Within HSE06, Sr3AlO4F (I4/mcm) is found to have a calculated least direct gap of 6.30 eV. Within the Bethe-Salpeter equation for an X-ray absorption spectrum (on r2SCAN's bands), zavaritskite (bismuthyl fluoride) is found to have a cross-section at the first peak of the O K edge by the Bethe-Salpeter equation of 3.43 Mb. the YPt4Ag(100) surface (F-43m) was studied in r2SCAN+rVV10, where its work function equals 4.90 eV. Within r2SCAN, Zr8O3N2 (C2/m) is found to have a shear modulus of 104 GPa and a Young's modulus of 262 GPa.